Simulation summary

[HISS] an O vacancy with added NH near the interface of amorphous Al2O3 on amorphous InGaZn4O7, 0.2 Å into the amorphous Al2O3 from interface 1 (remark: one site in one model; one charge is only metastable; the passivant doesn't stay bonded at the defect; the same calculation in HSE06 missed its lab check): ε(0/-1) − E_VBM, a-InGaZn4O7 = 6.08 eV